We ran HSE06 on Nb5Te4 in I4/m, #87 (crystal structure from r2SCAN) and found that its ρ₀λ product along a (constant mean free path approximation) is 30.6 ×10⁻¹⁶ Ω m², its (ρ₀λ)_c, constant mean free path is 16.4 ×10⁻¹⁶ Ω m² and its ρ·λ (constant-MFP model, with ρ taken as 3/Tr σ) is 23.8 ×10⁻¹⁶ Ω m².